Calculated properties

formula & space group & system & functional & remark & result \\
\hline
low-cristobalite SiO$_{2}$(101) carrying 4.9 single (Q³) SiOH groups per 100 Å² & - & reaction Mg-O-H* + AlMe3 → Mg-O-AlMe2* + CH4 (next cycle's ligand exchange; following O-H* + MgCp2 → O-Mg(C5H5)* + CpH and then O-Mg(C5H5)* + H2O → O-Mg(OH)* + CpH; the grafted Mg is bonded to two O and one OH of the surface), 1.63 nm² cell & RPBE//r2SCAN+rVV10 & not checked against measurements; the reference surface relaxed to a lower form; the starting fragment isn't quite the equation's; the surface rearranged as it relaxed & overall reaction energy ΔE (isolated reactants → isolated products) -1.05 eV; E$_{rxn}$ at the preferred site among those considered (non-interacting reactants to non-interacting products) -0.95 eV; reaction energy ΔE$_{r}$ before product desorption, referenced to the separated reactants -0.94 eV; ΔE for desorption of the volatile product -0.11 eV \\
amorphous Ga-Zn-O with Ga:Zn = 5:1 & - & O atom (neighbours Ga at 1.79 Å (which has 4 O), Ga at 1.91 Å (5 O), Ga at 2.01 Å (4 O); 2.52 Å from the defect) at interstitial H (charge -1; as H on metal; nearest metals Ga at 1.6 Å, Ga at 2.3 Å, Ga at 2.6 Å, Ga at 3.0 Å and Ga at 3.2 Å) & r²SCAN & such values missed their lab check; a learned potential made the glass; usually not the lowest form at this charge & nuclear quadrupole coupling constant C_Q of ¹⁷O 5.46 MHz; asymmetry parameter of the nuclear quadrupole interaction 0.68 \\
Ga7AlAs8 & F-43m & S on As's site, an ordered alloy, on the 16e site with 1 Al + 3 Ga neighbours at a mean 2.45 Å, in the growth that favours it most, with chemical potentials relative to the elements of -1.84 eV for S and -0.9 eV for As & r2SCAN with HSE06 band edges + a hydrogenic model with r2SCAN's band mass & not checked against measurements & ΔE$_{f}$(q = 0) with the Fermi energy at the VBM 1.44 eV \\
3C-SiC & F-43m & Ca on C's site, charge +2, Ca relaxed off the site, no free-carrier scattering, 1e20 defects/cm³ & PBEsol (partly with r2SCAN force constants) + T-matrix and Boltzmann transport & the same calculation in r2SCAN missed its lab check on dopants that give free carriers; the defect's scattering is probably a little low; from a small supercell, whose images affect the defect strongly & mean defect scattering rate of 2 THz phonons 0.86 ns⁻¹; mean defect scattering rate of 3 THz phonons 19 ns⁻¹; mean defect scattering rate of 4 THz phonons 250 ns⁻¹; mean defect scattering rate of 6 THz phonons 150 ns⁻¹; mean defect scattering rate of 8 THz phonons 180 ns⁻¹; mean defect scattering rate of 12 THz phonons 170 ns⁻¹ \\
Rh & Fm-3m & brittle cleavage on a (111) plane containing an interstitial hydrogen layer, 8.0 H per nm² or 1 per 2 primitive cells of the plane, neutral cell, cut between atomic planes 2.19 Å apart & r²SCAN & - & rigid-body separation energy E$_{sep}$ at a crack opening of 0.25 Å 0.375 J m-2; rigid-body separation energy E$_{sep}$ at a crack opening of 0.45 Å 0.931 J m-2; rigid-body separation energy E$_{sep}$ at a crack opening of 0.65 Å 1.499 J m-2; rigid-body separation energy E$_{sep}$ at a crack opening of 0.9 Å 2.114 J m-2; rigid-body separation energy E$_{sep}$ at a crack opening of 1.4 Å 2.930 J m-2; rigid-body separation energy E$_{sep}$ at a crack opening of 2.2 Å 3.470 J m-2 \\
monoclinic HfO2 & P21/c & Y on Hf's site next to interstitial Li, in its lowest form at each charge & HSE06 & not checked against measurements & ΔE$_{f}$ (q = 0) at a hydrostatic volume change ΔV/V$_{0}$ = -1.5% 179 meV; ΔE$_{f}$ (q = 0) at a hydrostatic volume change ΔV/V$_{0}$ = +1.5% -187 meV; ΔE$_{form}$ (-2% biaxial strain, (001) plane, q = 0) 359 meV; ΔE$_{form}$ (+2% biaxial strain, (001) plane, q = 0) -355 meV; change in defect formation energy at -1% strain under uniaxial stress along [100], charge state 0 80 meV; change in defect formation energy at +1% strain under uniaxial stress along [100], charge state 0 -84 meV \\
H-covered Ge(110) & - & reaction CH3(g) + H* → CH4(g) (abstraction by a radical) at a surface Ge atom, 1.36 nm² cell & r2SCAN+rVV10 & this method missed its lab check on barriers; no saddle was found & forward barrier from the beginning of the reaction path 0.00 eV; overall reaction barrier, maximum energy rise from any state to a subsequent state, including product desorption 0.08 eV \\
amorphous InGaZnO_x (In/Ga/Zn molar ratio 10/1/1) & - & O atom (neighbours Ga at 1.84 Å (which has 4 O), In at 2.05 Å (6 O), In at 2.10 Å (5 O); 3.77 Å from the defect) at interstitial H (charge -1; as H on metal; nearest metals Zn at 1.9 Å, Ga at 2.0 Å, In at 2.1 Å, In at 3.1 Å and In at 3.1 Å) & LAK ΔSCF on r2SCAN geometries & not checked against measurements; a learned potential made the glass; usually not the lowest form at this charge; without the cell's charged background, about 0.2 eV higher per unit of positive charge & core-electron binding energy shift ΔCEBE of O 1s from the O mean in the defect-free film -0.04 eV \\